Simulation summary

Formula; Method; Remark; Result; measured
film of CaF2(110) on AlGaN2(100) [wurtzite (11-20)]; r2SCAN+rVV10; -; "ideal work of separation (W_sep) 1.52 J/m^2; shortest interfacial contact distance 1.76 Å; interfacial dipole shift -2.22 eV"; -
WSi2/Si(111) interface, with As segregation; r²SCAN; -; interfacial energy γ 1.59 J/m^2; -
Be(0001) on top of Ti-terminated tetragonal perovskite-structured PbTiO3(100); r2SCAN+rVV10; this method failed its lab check; "separation work 1.13 J/m^2; W_adh (upper limit 2 × metal surface energy) 1.13 J/m^2; Young contact angle θY 116 deg"; -
R-3m Sb(01-15) on Pnma Sr2Si(001); r2SCAN+rVV10 with HSE06 band edges; this method failed a lab check: a barrier's change between two metals on one substrate; "Schottky barrier height for electrons 0.38 eV; Schottky barrier height for holes 0.41 eV"; -
film of BaAg2(112) on cubic HfO2(111); r2SCAN+rVV10; this method failed a lab check: work of separation; ideal work of separation (W_sep) 0.74 J/m^2; -
Zr5Si3/GaP(001) interface; r2SCAN with HSE06 band edges; "this method failed a lab check: a barrier's change between two contacts on one III–V crystal; this method failed a lab check: a barrier's change between two nitrides or other such compounds on Si or Ge"; "Schottky barrier height for electrons 1.12 eV; Schottky barrier height for holes 1.12 eV"; -
film of Nd(0001) on Cu2ZnGeS4(110); r2SCAN+rVV10; -; "shortest interfacial contact distance 2.70 Å; interfacial dipole shift -1.77 eV"; -
La(111) on top of orthorhombic perovskite-structured LaScO3(001); r2SCAN+rVV10; this method failed a lab check: a work of adhesion's change between two substrates; "separation work 1.50 J/m^2; W_adh (upper limit 2 × metal surface energy) 1.50 J/m^2; Young contact angle θY 40 deg"; -
film of TiAl(110) on AgBr(100); r2SCAN+rVV10; this method failed a lab check: work of separation; ideal work of separation (W_sep) 1.57 J/m^2; -
Si0.28125Ge0.71875/Si0.96875Ge0.03125 on Si(001); HSE06 + spin-orbit coupling; -; "conduction band offset (Si0.96875Ge0.03125 relative to Si0.28125Ge0.71875) -0.253 eV; valence band offset (Si0.28125Ge0.71875 relative to Si0.96875Ge0.03125) 0.720 eV; calculated band gap Eg of Si0.28125Ge0.71875 0.630 eV; calculated band gap Eg of Si0.96875Ge0.03125 1.097 eV"; -
P-1 Ca2V2O7(001) on P-4m2 InGaP2(100) [zincblende (110)]; r2SCAN+rVV10; -; "ideal work of separation (W_sep) 0.56 J/m^2; shortest interfacial contact distance 2.26 Å; interfacial dipole shift -1.12 eV"; -
largely disordered Tc3Sr/amorphous Al2O3 gate stack, with 4.5 O/nm² at the interface; r²SCAN; "a learned potential made the glass; this method failed its lab check"; effective workfunction Φ_eff 3.376 eV; -
Ca2N/AlGaN2(000-1) interface; r2SCAN with HSE06 band edges; this method failed its lab check; "Schottky barrier height for electrons 4.10 eV; Schottky barrier height for holes 0.09 eV"; -
film of Sr2Si(100) on BaSiF6(10-10); r2SCAN+rVV10; -; "ideal work of separation (W_sep) 0.41 J/m^2; shortest interfacial contact distance 2.47 Å; interfacial dipole shift 0.14 eV"; -
Cu(111) on ZrO2(001) (baddeleyite structure); r2SCAN+rVV10; this method failed a lab check: a work of adhesion's change between two substrates; "separation work 1.05 J/m^2; W_adh (upper limit 2 × metal surface energy) 1.05 J/m^2; Young contact angle θY 116 deg"; Cu on ZrO2: work of adhesion 0.65 J/m² (liquid metal)
In0.125Al0.875N/Al0.4375Ga0.5625N heterojunction, (0001) orientation, at the in-plane lattice constant of AlN; HSE06 + spin-orbit coupling; this method failed a lab check: barrier for holes; valence band offset (In0.125Al0.875N relative to Al0.4375Ga0.5625N) -0.143 eV; -